We ran r2SCAN+rVV10 on one Kr atom in SnO₂ (amorphous) (at one cell's bottleneck, centred 1.55 Å from the nearest atom of the undisturbed glass, closest contact Kr to O 2.51 Å) (remark: not checked against measurements; a learned potential made the glass; bonds of the glass change; what the saddle joins is unconfirmed; one of the path's saddles is unconfirmed, so the barrier may be too low; a lower path may be missing; the top is approximate, as no saddle converged) and found that its permeation barrier (highest point on the lowest-barrier path through the glass, relative to the free gas) is 6.61 eV, its diffusion barrier (highest point on the lowest-barrier path through the glass, relative to the lowest-energy site) is 3.55 eV and its ZPE-corrected minus uncorrected permeation barrier is 0.03 eV.
We ran r2SCAN+rVV10 on one NH3 molecule in borosilicate glass with four B to 15 Si (modelled as Si30B8O72) (at one cell's bottleneck, in a ring of 7 Si, 1 B and 8 O atoms, centred 1.77 Å from the nearest atom of the undisturbed glass, closest contact H to O 2.14 Å) (remark: not checked against measurements; the glass is a bond-switching model; a lower path may be missing) and found that its permeation barrier (highest point on the lowest-barrier path through the glass, relative to the free gas) is 0.36 eV, its diffusion barrier (highest point on the lowest-barrier path through the glass, relative to the lowest-energy site) is 1.60 eV and its ZPE-corrected minus uncorrected permeation barrier is 0.10 eV.
We ran rev-vdW-DF2 on r2SCAN+rVV10 geometries on one Kr atom in GeSe₂ (amorphous) (at one cell's bottleneck, centred 2.23 Å from the nearest atom of the undisturbed glass, closest contact Kr to Se 3.14 Å) (remark: not checked against measurements; a learned potential made the glass) and found that its permeation barrier (highest point on the lowest-barrier path through the glass, relative to the free gas) is 1.04 eV.
When one H2 molecule in amorphous Y2O3 (at one cell's bottleneck, in a ring of 4 Y and 4 O atoms, centred 1 Å from the nearest atom of the undisturbed glass, closest contact H to O 1.61 Å) is calculated with r2SCAN on r2SCAN+rVV10 geometries (remark: not checked against measurements; a learned potential made the glass; bonds of the glass change; for the intact gas, which may also react with the glass), the permeation barrier (highest point on the lowest-barrier path through the glass, relative to the free gas) is 1.63 eV and the diffusion barrier (highest point on the lowest-barrier path through the glass, relative to the lowest-energy site) is 1.26 eV.